Simulation summary

Task: estimate the r2SCAN result for Au-site Be at the energy barrier top for 1/6[11-2] shear on (111) in Au (Fm-3m, No. 225).
Answer: Bader charge of Be (on the site nearest the fault plane) 1.57 e, distance from Be to its nearest atom (on the site nearest the fault plane) 2.474 Å, Bader charge of Be (far from the fault) 1.56 e, distance from Be to its nearest atom (far from the fault) 2.417 Å and relaxation volume (far from the fault) -4.0 Å³

Q: What does r2SCAN give for an oxygen divacancy (V_O–V_O) in alpha-BeO (charge 0, atom: Be with 2 O at 1.65 Å, 1.6 Å from the defect) (remark: leaves out electrons in basins with no nucleus)?
A: The Bader charge of Be (ground state) is 1.26 e and the change in the Bader charge of Be (from the perfect crystal) is -0.46 e.

Q: What does r2SCAN give for substitutional Be solute on the W site at a coherent (112) twin boundary in W (Im-3m, No. 229)?
A: The Bader charge of Be (on the site nearest the fault plane) is 1.12 e, the distance from Be to its nearest atom (on the site nearest the fault plane) is 2.721 Å, the Bader charge of Be (far from the fault) is 1.04 e, the distance from Be to its nearest atom (far from the fault) is 2.735 Å and the relaxation volume (far from the fault) is -4.6 Å³.

Q: What does r2SCAN give for an extra Be atom in amorphous Al2O3 (charge +2, mean over cells) (remark: a learned potential made the glass)?
A: The Bader charge of Be (at the start of migration) is 1.76 e, the net spin moment (at the start of migration) is 0 μB, the distance from Be to its nearest atom (at the start of migration) is 1.55 Å and the strain energy of the glass (at the start of migration) is 3.81 eV.

Q: What does r2SCAN give for Be on Zn's site at the coherent twin boundary on (111) in ZnSe (F-43m) (a rotation twin, charge 0)?
A: The Bader charge of Be (on the site nearest the fault plane) is 1.64 e, the distance from Be to its nearest atom (on the site nearest the fault plane) is 2.287 Å, the Bader charge of Be (far from the fault) is 1.64 e, the distance from Be to its nearest atom (far from the fault) is 2.285 Å and the relaxation volume (far from the fault) is -12.2 Å³.

Q: What does r²SCAN (VASP) give for Be on In's site at the coherent twin boundary on (111) in InP (F-43m) (a rotation twin, charge -1)?
A: The Bader charge of Be (on the site nearest the fault plane) is 1.6 e, the shortest Be-P distance (on the site nearest the fault plane) is 2.268 Å, the displacement of Be off its site (on the site nearest the fault plane) is 0.00 Å, the Bader charge of Be (far from the fault) is 1.6 e, the shortest Be-P distance (far from the fault) is 2.261 Å and the displacement of Be off its site (far from the fault) is 0.00 Å.

Q: What does r2SCAN give for beryllium interstitial in hydrogenated SiCN glass, 39 at.% hydrogen (total cell charge 0, mean over cells of the lowest-energy site) (remark: the glass is a bond-switching model)?
A: The Bader charge of Be is 1.70 e and the net spin moment is 0 μB.

Q: What does r²SCAN (VASP) give for Be substituting for Ga at an intrinsic stacking fault (ISF) on (111) in GaAs (F-43m, No. 216) (net charge -1 e)?
A: The Bader charge of Be (on the site nearest the fault plane) is 1.5 e, the shortest Be-As distance (on the site nearest the fault plane) is 2.297 Å, the displacement of Be off its site (on the site nearest the fault plane) is 0.01 Å, the Bader charge of Be (far from the fault) is 1.5 e, the shortest Be-As distance (far from the fault) is 2.294 Å and the displacement of Be off its site (far from the fault) is 0.00 Å.